Calculated properties

With r²SCAN+D3(BJ), we obtain for a neutral Cd vacancy (V$_\text{Cd}$) (site 5 of 5) in monoclinic Mg$_2$Cd$_5$S$_5$Se$_2$ (space group Cm) (28-atom cell) a computed widest gap near the Fermi level of 1.963 eV and a computed gap between filled and empty levels of 0.000 eV.
Calculations on Pb on the In site (Pb$_\text{In}$) (next to 1 As and 3 Sb) in trigonal InAlAsSb (space group P3m1) (1 in 8) with PET-OMat-S (machine-learned potential) yield a substitution energy of 0.8 eV.
Calculations on the (100) surface of Sc4TiN4 (space group I4/m) (10.4 Å film) with HSE06 yield a work function of 2.1 eV.
With r2SCAN, we obtain for hexagonal V$_3$MoN$_4$ (space group P$\bar{6}$m2) a volume of 9 Å³ per atom.
Calculations on the (010) face of monoclinic CdZn$_3$S$_4$ (space group Cm) (5.8 Å film) with GAM (remark: doubtful: it includes the strain energy of another functional's geometry) yield a surface energy of 0.4 J/m².
With MACE-MPA-0 (machine-learned potential), we obtain for cubic Li$_2$O (lithia) (space group Fm$\bar{3}$m) a formation energy of -1.9 eV per atom. In the lab, it shows a formation enthalpy of -142.6 kcal/mol, or -2.061 eV/atom (anti-fluorite, 298 K).
With LDA, we obtain for monoclinic HfTiS$_2$Se$_2$ (space group C2/m) a density of states within about 0.4 eV of the Fermi level of 0.331 states/eV per atom.
Calculations on Hf on the Ca site (Hf$_\text{Ca}$) in α-calcium fluoride (1 in 8) with PBEsol (remark: doubtful: two programs disagree under PBEsol) yield a largest spin moment on one atom of 0.870 μB.
Calculations on a neutral Ca-on-La antisite (Ca$_\text{La}$) in tetragonal BaCaLa (space group P4/nmm) (24-atom cell, from the pure elements) with PET-OMAD-S (machine-learned potential) (remark: doubtful: it relaxed to a cell whose proportions differ from the given one's by over 8%) yield a formation energy of 0.2 eV.
Calculations on a neutral Ba vacancy (V$_\text{Ba}$) (9-fold site) in orthorhombic Ba$_2$MgP$_2$ (space group Cmc2$_1$) (30-atom cell) with optB86b-vdW (remark: doubtful: the moment doesn't fit the electron count, so bands are partly filled on this k-mesh) yield a computed widest gap near the Fermi level of 1.110 eV and a computed gap between filled and empty levels of 0.000 eV.
Calculations on monoclinic Fe$_4$Si$_3$Ge$_5$ (space group C2) with PET-OMat-S (machine-learned potential) yield a shear modulus (Hill average) of 60.82 GPa, a Young's modulus (Hill average) of 156.7 GPa, a highest zone-centre vibration of the computed cell of 435.2 cm⁻¹, an energy of mixing from FeGe2 and FeSi2 in the P42/mnm structure of 15.33 meV/atom, a Poisson's ratio (Hill average) of 0.288 and a longitudinal speed of sound in a polycrystal of 5.968 km/s.
With r²SCAN+D3(BJ), we obtain for monoclinic TiSi$_4$C$_5$ (space group Cm) a formation energy of -0.3 eV per atom.